With DFT (r2SCAN), we obtain for Ge on Y's site next to interstitial O in cubic Y2O3 [Ia-3] (charge +1, on the Y site with 6 O at 2.25 to 2.33 Å) a Bader charge on a single Y atom at 3.2 Å from the defect centre of 2.22 e, a Bader charge on a single Y atom at 3.4 Å from the defect centre of 2.21 e, a Bader charge on a single Y atom at 3.5 Å from the defect centre of 2.22 e, a mean Bader charge per atom for 2 Y atoms lying 3.6 Å from the defect center of 2.21 e, a Bader charge on a single O atom at 3.6 Å from the defect centre of -1.46 e and a mean Bader charge per atom for 2 O atoms lying 3.9 Å from the defect center of -1.46 e.